{"formula": "delafossite AuAlO₂", "sg": "R3̄m", "xc": "r²SCAN", "mean linear thermal expansion at 300 K in the full quasi-harmonic approximation by r2SCAN [10⁻⁶/K]": 7.4, "share of the positive part of the expansion at 300 K that modes with a negative Grüneisen parameter cancel, by r2SCAN [%]": 0.00, "ratio of the lattice thermal conductivity to the linear expansion at 300 K in r2SCAN [MW/m]": 5.39}
{"formula": "HfZrCu₂ intermetallic", "sg": "P4mm", "xc": "r²SCAN", "mean linear thermal expansion at 300 K in the full quasi-harmonic approximation by r2SCAN [10⁻⁶/K]": 10.3, "share of the positive part of the expansion at 300 K that modes with a negative Grüneisen parameter cancel, by r2SCAN [%]": 0.00, "thermal stress on silicon for each kelvin (from the expansion by r2SCAN) [MPa/K]": 1.50}
{"formula": "AlSbO₄", "sg": "Cmmm", "xc": "r²SCAN", "mean linear thermal expansion at 300 K in the full quasi-harmonic approximation by r2SCAN [10⁻⁶/K]": 4.6, "share of the positive part of the expansion at 300 K that modes with a negative Grüneisen parameter cancel, by r2SCAN [%]": 1}
{"formula": "spinel MgRh₂O₄", "xc": "r²SCAN", "mean linear thermal expansion at 300 K in the full quasi-harmonic approximation by r2SCAN [10⁻⁶/K]": 4.6, "share of the positive part of the expansion at 300 K that modes with a negative Grüneisen parameter cancel, by r2SCAN [%]": 7, "ratio of the lattice thermal conductivity to the linear expansion at 300 K in r2SCAN [MW/m]": 12.31}
{"formula": "LiNi₃ intermetallic", "sg": "Imm2", "xc": "r²SCAN", "mean linear thermal expansion at 300 K in the full quasi-harmonic approximation by r2SCAN [10⁻⁶/K]": 14.2, "share of the positive part of the expansion at 300 K that modes with a negative Grüneisen parameter cancel, by r2SCAN [%]": 0.00, "product of Young's modulus and the square of r2SCAN's mean linear expansion at 300 K [J/(m³ K²)]": 29.9}
{"formula": "cobalt vanadium antimonide Co₂VSb", "sg": "Fm3̄m", "xc": "r²SCAN", "mean linear thermal expansion at 300 K in the full quasi-harmonic approximation by r2SCAN [10⁻⁶/K]": 10.9, "share of the positive part of the expansion at 300 K that modes with a negative Grüneisen parameter cancel, by r2SCAN [%]": 0.00, "estimated high-temperature thermal pressure coefficient by r2SCAN [MPa/K]": 5.99}
{"formula": "2H-LiTaSe₂", "xc": "r²SCAN+rVV10", "mean linear thermal expansion at 300 K in the full quasi-harmonic approximation by r2SCAN [10⁻⁶/K]": 14.1, "share of the positive part of the expansion at 300 K that modes with a negative Grüneisen parameter cancel, by r2SCAN [%]": 0.00, "lowest thermal expansion in any direction at 300 K by r2SCAN [10⁻⁶/K]": 8.2, "highest thermal expansion in any direction at 300 K by r2SCAN [10⁻⁶/K]": 22.8}
{"formula": "zircon-type ScAsO4", "sg": "I41/amd", "xc": "r²SCAN", "mean linear thermal expansion at 300 K in the full quasi-harmonic approximation by r2SCAN [10⁻⁶/K]": 5.0, "share of the positive part of the expansion at 300 K that modes with a negative Grüneisen parameter cancel, by r2SCAN [%]": 10, "ratio of the lattice thermal conductivity to the linear expansion at 300 K in r2SCAN [MW/m]": 2.10}